compound, symmetry, system, method, work function Φ [eV]
(40-41)-oriented Ag6Cd surface, R-3, -, r²SCAN, 4.16
(100)-oriented WMoB surface, Fmmm, -, GGA-PBEsol, 5.06
Pd2Zn, Pnma, (012) surface, r²SCAN, 4.65
La5B2N6, C2/m, (311) surface, r²SCAN, 1.64
(10-10)-oriented niobium indium carbide MAX phase surface, -, -, r²SCAN, 4.02
(10-17)-oriented Y2SiTe surface, R-3m, -, r2SCAN+rVV10, 4.28
(012)-oriented SrCoGa4 surface, Pmma, without spin polarization, GGA-PBEsol, 3.82
hexavanadium tridecaoxide (V6O13), C2/m, (001) face, r²SCAN, 5.24